We ran DFT (r2SCAN) on K interstitial in a-TaN (initially placed in the largest voids and relaxed, averaged over sites) (remark: a learned potential made the glass) and found that its net atomic charge of K from Bader analysis, saddle point of the easiest hop is 0.64 e, its volume assigned to potassium by Bader partitioning at the transition state of the lowest-activation-energy hop is 13.4 Å^3, its K magnetic moment at the saddle point of the easiest hop is 0.0 Bohr magnetons and its NN distance of K (saddle point, lowest-barrier hop) is 2.32 Å.
We ran DFT (r2SCAN) on the Si vacancy on Si/Ti-terminated C49 TiSi2(001) (ideal cut) (remark: not checked against measurements; this ideal face wouldn't be stable in equilibrium) and found that its harmonic TST attempt frequency for the [100] hop is 12 THz and its modulus of the imaginary normal-mode frequency at the saddle-point configuration, jump along [100] is 1.2 THz.
When a substitutional Hf impurity at the Al site in Al₃Sc [Pm3̄m] is calculated with r2SCAN + defect scattering theory (remark: not checked against measurements), the residual resistivity per atomic percent in the dilute limit is 29.5 μΩ cm per at.%.
When breakdown of CFC(O)CCO already adsorbed on copper (111) into CFCO* and CCO* is calculated with RPBE//rev-vdW-DF2 (remark: not checked against measurements), the reaction energy for separately adsorbed reactants and products is 0.16 eV.
We ran ωB97X-D3(BJ) on the MoF₆ + Zn(C₂H₅)₂ → Mo(C₂H₅)F₅ + Zn(C₂H₅)F ligand-exchange transition state in the gas phase (on the singlet surface) and found that its length of the Mo-F bond being cleaved is 1.87 Å, its MBO of the breaking Mo–F bond is 0.83, its length of the Zn-C bond being cleaved is 2.00 Å, its MBO of the breaking Zn–C bond is 0.77, its incipient Mo–C bond distance is 3.05 Å and its Mayer bond order of the developing molybdenum–carbon bond is 0.30.
When delta-Ni₅Ga₃ (DFT-r2SCAN optimised structure, c0 < a0 < b0) is calculated with HSE06 + Boltzmann transport with a constant mean free path (remark: not checked against measurements), the transverse orbital magnetoresistance Δρ/ρ at Bλ = 100 T nm (averaged over three axes) is 1.2 %, the transverse orbital magnetoresistance Δρ/ρ at Bλ = 1000 T nm (averaged over three axes) is 29 %, the orbital contribution to the longitudinal magnetoresistance at Bλ = 100 T nm, averaged over x, y and z is 0.51 % and the orbital contribution to the longitudinal magnetoresistance at Bλ = 1000 T nm, averaged over x, y and z is 13 %.
We ran B2GP-PLYP-D3(BJ)//ωB97X-D3(BJ) on the gas-phase dissociative electron attachment e⁻ + Cu(NH2)(acac) → Cu(NH2) + acac⁻ (acac: acetylacetonato) (remark: not checked against measurements; the double hybrid and the other functionals disagree) and found that its thermochemical onset at 0 K is -0.16 eV.
We ran ωB97M-V//r2SCAN+rVV10 on the HF/amorphous Al₂O₃ adsorption system with a bare substrate (not dissociated, surface concentration 0.90E14 cm-2) (remark: not checked against measurements; one small patch, and a learned potential made the glass; at best metastable, as a reacted form is lower in r2SCAN+rVV10) and found that its adsorption energy, defined as E(adsorbate/surface) − E(surface) − E(free adsorbate) is -0.92 eV.
When a Zn atom (bonded to 4 O; 3.08 Å from the defect) at an O vacancy holding one H (charge -1; as H on metal; the missing O was bonded to 2 Ga and 1 Zn; nearest metals Ga at 1.4 Å, Zn at 1.5 Å, Ga at 2.1 Å, Zn at 3.1 Å and Ga at 3.3 Å) in amorphous oxide of Ga and Zn in the atomic ratio 2:1 is calculated with LAK on r2SCAN geometries (remark: such values missed their lab check; a learned potential made the glass; metals trap two of the electrons, and in HSE06 such forms are almost never as stable as charge +1), the electric quadrupole interaction constant C_Q(⁶⁷Zn) is -30.3 MHz.
When SrZn5 [Pnma] (r2SCAN structure, axes b < c < a) is calculated with DFT (r2SCAN), the G/A (ballistic) across (111) is 0.385 ×10¹⁵ S/m².
When a C interstitial in diamond cubic Si (charge -1, Cs symmetry, local vibrational mode: the highest of 2) is calculated with PBEsol at r2SCAN's lattice, the ω_harm (64-site cell, 1 k-point) is 996 cm-1.
When SiClI₃(ads) → SiI₃(ads) + Cl(ads) on Ni-terminated δ-Ni₂Si(100) (axes b < a < c) is calculated with RPBE//rev-vdW-DF2 (remark: DFT didn't follow the whole path), the activation energy from the adsorbed reactant is 0.11 eV and the transition-state energy relative to the gas-phase reactant is -0.44 eV.
When the N dopant at the O site of amorphous In-Zn-O with cation ratio In:Zn = 1:5 is calculated with DD-PBE0 (remark: a learned potential made the glass; not checked against measurements, and a related check on crystals missed; a single hole may be bound too weakly), the σ of ε(+1/0) over sites is 0.33 eV, the σ of ε(0/-1) over sites is 0.15 eV, the site-to-site standard deviation of the charge transition level ε(+1/0) relative to the VBM is 0.35 eV and the site-to-site standard deviation of the charge transition level ε(0/-1) relative to the VBM is 0.17 eV.
We ran RPBE on Ti at the coincidence interface between Rh(111) and Ti-terminated TiN(111) (1.00 nm² of interface per solute atom, surface cell ratio 16:13, relative rotation 13.9°, residual TiN strain -0.4% / -0.4%) (remark: the same calculation in r2SCAN missed its lab check; an idealized interface, with no sites tried inside the TiN; the conductor would break within itself first) and found that its free-surface minus interface segregation energy per solute atom (Rice-Wang, negative = embrittling), with the solute on the Rh fracture surface is -0.41 eV.
We ran transition-state theory on rev-vdW-DF2//r2SCAN+rVV10 on bis(cyclopentadienyl)ruthenium adsorbed on a full inhibitor layer of acetic acid (bound by AcOH → C2H3O2* + ½ H2; 5.6 per nm²), less one molecule per cell, on clean TiN(100) (supercell area of 1.78 nm²) (remark: not checked against measurements; with estimated vibrations) and found that its kB T² d ln k_des/dT for molecular desorption at 250 °C is 0.81 eV, its decadic logarithm of the molecular desorption rate constant in s⁻¹ at 150 °C is 6.7, its decadic logarithm of the molecular desorption rate constant in s⁻¹ at 250 °C is 8.5 and its decadic logarithm of the molecular desorption rate constant in s⁻¹ at 350 °C is 9.8.
We ran r2SCAN + T-matrix and Boltzmann transport on a Si interstitial in diamond-cubic Ge (charge +2, defect conc. 1E20 cm-3, w/o free-carrier scattering) (remark: this method missed its lab check on dopants that give free carriers) and found that its κ_lat at 300 K with boundary scattering (L = 20 nm) is 6.41 W/mK, its κ_lat at 300 K with boundary scattering (L = 100 nm) is 12.2 W/mK and its κ_lat at 300 K with boundary scattering (L = 1000 nm) is 21.9 W/mK.
When an O atom (bonded to 1 In, 1 Ga and 2 Zn; 2.98 Å from the defect) at an O vacancy holding one H (charge +1; as H on metal; the missing O was bonded to 1 In, 1 Ga and 1 Zn; nearest metals Zn at 1.9 Å, In at 2.2 Å, Zn at 2.7 Å, Ga at 2.9 Å and In at 3.2 Å) in low-density a-InGaZnO₄ model with ρ = 5.24 g·cm⁻³ is calculated with DFT (r2SCAN) (remark: such values missed their lab check; a learned potential made the glass), the ¹⁷O NMR quadrupolar coupling parameter C_Q is -1.76 MHz and the asymmetry parameter of the nuclear quadrupole interaction is 0.83.
We ran RPBE-D3//r2SCAN+rVV10 on SiMe3(NMe2) adsorbed on chlorinated rutile TiO2(110), with 2.6 terminal Cl and 2.6 bridging Cl per nm² (not dissociated, surface concentration 0.87E14 cm-2) (remark: not checked against measurements; the gap nearly closes, so it's sensitive to the cell and method; depends on the slab's thickness) and found that its adsorption energy, defined as E(adsorbate/surface) − E(surface) − E(free adsorbate) is -0.88 eV.
We ran DFT (r2SCAN) on an O atom (bonded to 3 In and 1 Zn; 3.89 Å from the defect) at interstitial H (charge +1; as a hydroxyl; nearest metals Ga at 2.6 Å, In at 2.6 Å, Ga at 2.7 Å, In at 2.8 Å and In at 3.0 Å) in amorphous In-Ga-Zn-O (In:Ga:Zn = 2:3:1) (remark: not checked against measurements; a learned potential made the glass; without the cell's charged background, about 0.2 eV higher per unit of positive charge; with the core hole its sign may differ) and found that its O 1s BE shift (initial state only) vs. mean O BE of the defect-free film is -0.19 eV and its initial-state O 1s core-level binding energy shift relative to the same atom in the defect-free structure is 0.19 eV.
We ran DFT (r2SCAN) on the bcc Mo Σ9 (114)[11̄0] symmetrical tilt grain boundary containing S (at interstitial sites, 2.37 atoms nm⁻² of solute) and found that its shortest S–Mo interatomic distance is 2.37 Å, its Bader-analysis charge state of the sulfur solute (negative = electrons gained) is -1.15 e and its solute-induced expansion normal to the boundary (relative to the clean boundary) is 0.25 Å.
When the second transition state in the aqueous cleavage of the Si-Si bond of SiHF2-SiH3 (a cluster model of silicon) by HF (3 further explicit waters, etchant at 1 mol/L, associative path; at this point: Si-Si breaks and H transfer) is calculated with B3LYP-D4/C-PCM, the silicon–silicon separation along the bond to the leaving group is 3.064 Å and the abs(ν_imag) is 143 cm-1.
When the reaction Si-C + NH3 → Si-NH2 + H-C of one molecule with one Si-C bond in carbon-bridged OSG (SiCOH) with bridging CH₂:O = 1:3 (model Si₃₂C₁₆O₄₈H₃₂) (for one representative 1.87 Å Si–C bond, attacked Si coordinated by 2 O and 2 C, leaving C by 2 H and 2 Si, at 108°, 108° and 120° to the breaking bond) is calculated with PBE0-D3(BJ) on r2SCAN+rVV10 geometries (remark: not checked against measurements; the glass is a bond-switching model), the energy of the pre-reaction complex relative to the gas-phase molecule and the bare glass is -0.24 eV.
When the reaction Ru(PhEt)(chd)* → Ru(cyclo[C(CHCH3)CHCHCHCHCH])(chd)* + H* on Ru(0001) (PhEt: ethylbenzene, chd: 1,3-cyclohexadiene) is calculated with optB88-vdW//rev-vdW-DF2 (remark: the same calculation in rev-vdW-DF2 missed its lab check), the activation energy from the adsorbed reactant is 0.37 eV and the transition-state energy relative to the gas-phase reactant is -1.48 eV.
When the reaction HF(g) → HF(surface, split or whole) on previously adsorbate-free (100) face of MgO loaded with 0.7 HF per square nanometer (cell area 1.41 nm²) is calculated with HSE06//r2SCAN+rVV10 (remark: not checked against measurements), the average reaction energy from zero to this coverage is -0.96 eV.